DFT results

| formula | space group | system | method | remark | formation energy E_f [eV] |
|---|---|---|---|---|---|
| MnPS3 | C2/m | neutral S vacancy (site 1 of 2), 30-atom cell, from the pure elements | rev-vdW-DF2 | - | 1.24 |
| B2CSe | R3m | neutral V_Se defect, 28-atom supercell, elemental reference states | PET-OMat-S (machine-learned potential) | - | 0.56 |
| In3GaSe2S2 | R3m | neutral V_In defect (next to 1 Ga and 3 S), 32-atom supercell, elemental reference states | PBE+D3(BJ) | - | 3.25 |
| InGa3SeS3 | P3m1 | neutral V_Se defect, 32-atom supercell, elemental reference states | PET-OMAD-S (machine-learned potential) | doubtful: it includes the strain energy of another functional's geometry | 2.69 |
| AgLi5AlSn | R3m | neutral V_Li defect (next to 3 Ag, 3 Al, 7 Li and 1 Sn), 32-atom supercell, elemental reference states | MACE-MPA-0 (machine-learned potential) | - | 1.14 |
| Hf2ZrTi2N5 | C2/m | neutral Hf_Ti defect, 30-atom supercell, elemental reference states | DFT (r2SCAN) | doubtful | 0.02 |
| In2AlGaN4 | Pm | neutral In_i defect, 32-atom supercell, elemental reference states | MACE-MPA-0 (machine-learned potential) | - | 5.89 |
| Hf2S3Se | P3m1 | neutral S_Se defect, 24-atom supercell, elemental reference states | PBE+D3(BJ) | - | -0.56 |
| hexagonal-diamond Ge | P63/mmc | neutral F_i defect, 48-atom supercell, elemental reference states | SevenNet-0 (machine-learned potential) | - | -1.99 |
| SnGeO2 | P4/nmm | neutral Ge vacancy, 32-atom cell, from the pure elements | DFT (LDA) | doubtful: it includes the strain energy of another functional's geometry | 1.83 |
| ZrTi4N5 | R-3m | neutral Zr vacancy, 40-atom cell, from the pure elements | WC | doubtful: it includes the strain energy of another functional's geometry | 2.86 |
| 2H-WS2 | - | neutral S_W defect, supercell size: 24 atoms, chemical potential limit: W-rich | revTPSS | doubtful: it includes the strain energy of another functional's geometry | 7.14 |